Simulation summary

Task: estimate the r2SCAN+SOC result for the (11-20) surface of LaZnSi [P-6m2] (4.2 Å film).
Answer: surface energy σ 1.28 J/m²

Task: estimate the PET-OMAD-S (machine-learned potential) result for the (110) tetragonal PtRh₂Ir surface [P4/mmm] (7.6 Å thick film).
Answer: surface energy σ 2.65 J/m²

Q: What does r2SCAN give for the (101̄0) trigonal Mg₂K₂Si₂O₇ surface [P3̄1m] (8.8 Å thick film)?
A: The surface energy σ is 0.83 J/m².

Task: estimate the AM05 result for the (112̄0) trigonal Ti₂TaSiC₄ surface [P3m1] (8.2 Å thick film) (remark: doubtful: it includes the strain energy of another functional's geometry).
Answer: surface energy σ 2.03 J/m²

Q: What does PBEsol give for the (110) cubic AlPtLi₂ surface [F4̄3m] (10.6 Å thick film)?
A: The surface energy σ is 1.16 J/m².

Q: What does PET-MAD-S 1.6 (machine-learned potential) give for the (100) surface of YScGa [P4/nmm] (8.5 Å film)?
A: The surface energy σ is 1.26 J/m².

Q: What does vdW-DF-cx give for the (010) orthorhombic ordered Sc₀.₆Ga₀.₂Al₀.₂N surface [Imm2] (4.4 Å thick film) (remark: doubtful: it includes the strain energy of another functional's geometry)?
A: The surface energy σ is 1.35 J/m².

Task: estimate the PBEsol result for the (112̄0) rhombohedral In₂Pd₄LaMg surface [R3̄m] (11.3 Å thick film).
Answer: surface energy σ 1.15 J/m²

Task: estimate the PET-OMat-S+D3(BJ) (machine-learned potential) result for the (010) monoclinic ordered Ga₀.₈Al₀.₂As₀.₂Sb₀.₈ surface [Cm] (8.5 Å thick film).
Answer: surface energy σ 0.69 J/m²

Q: What does BEEF-vdW give for the (101̄0) trigonal CaSr₄Ba₇ surface [P3̄m1] (17.5 Å thick film) (remark: doubtful: it includes the strain energy of another functional's geometry)?
A: The surface energy σ is 0.41 J/m².

Q: What does HSE06 give for the (110) full-Heusler Ru₂TiGe surface (4.3 Å thick film) (remark: doubtful: it includes the strain energy of another functional's geometry)?
A: The surface energy σ is 2.55 J/m².

Q: What does WC give for the (010) wolframite-type MoMgO₄ surface (5.7 Å thick film) (remark: doubtful: it includes the strain energy of another functional's geometry)?
A: The surface energy σ is 0.61 J/m².